Simulation summary

Within a mean-field microkinetic model on RPBE//rev-vdW-DF2 (worse than guessing on published processes), thermal ALD of iridium on the Ir(100) surface by sequential exposure to dicarbonyl(cyclopentadienyl)iridium(I) and H2 (doses: 10 Pa for 2 s then 100 Pa for 10 s, with 5 s purges) (remark: this model missed its lab check; the precursor already loosens a ligand as it lands; the model has no sink for the precursor's carbon, so any that stays limits growth; no growth of Ir; that may be false, as this functional puts deposition too far uphill) is found to have a net Ir gain per ALD cycle at a substrate temperature of 100 °C of 0.00 atoms/nm² and a net Ir gain per ALD cycle at a substrate temperature of 200 °C of 0.00 atoms/nm².